WMoO6 (No. 25) was studied in r2SCAN meta-GGA (remark: doubtful), where its average electron effective mass equals 0.24 m_0.

Within DFT (PBEsol), Sr2LaNbO6 (No. 25) ((001) biaxial strain, ε = +3%) is found to have an average electron effective mass of 0.55 m_0.

Within DFT (PBE), marcasite iron disulfide (No. 58) ((001) biaxial strain, ε = +1%) is found to have an average electron effective mass of 1.48 m_0.

Within r2SCAN+D4, InGaAl4As6 (No. 21) (remark: doubtful: the result may have an error that comes from the set-up or the analysis) is found to have an average electron effective mass of 0.19 m_0.

Within DFT (PBEsol), SiGe5N8 (No. 6) (-3% (010) biaxial strain, out-of-plane dimension fixed) is found to have an average electron effective mass of 0.33 m_0.

Within rSCAN, In5ScN6 (R3) is found to have an average electron effective mass of 0.13 m_0.

Within DFT (PBE), CuCa2GaSe4 (No. 121) is found to have an average electron effective mass of 0.19 m_0.

In experiments on unstrained Te (P3121), the electron mass is 0.08 m_e (density-of-states). trigonal Te (P3121) (+2% biaxial strain in the (0001) plane) was studied in DFT (PBE), where its average electron effective mass equals 0.07 m_0.

Na3SbS4 (I-43m) was studied in r2SCAN meta-GGA, where its average electron effective mass equals 0.86 m_0.

CdIn2Se2Te2 (No. 5) was studied in DFT (PBE), where its average electron effective mass equals 0.10 m_0.

Within DFT (PBEsol), W3MoSe8 (No. 187) ((0001) biaxial strain, ε = -1%) is found to have an average electron effective mass of 0.44 m_0.

Zn2GaAl3O8 (No. 8) was studied in DFT (PBE), where its average electron effective mass equals 0.29 m_0.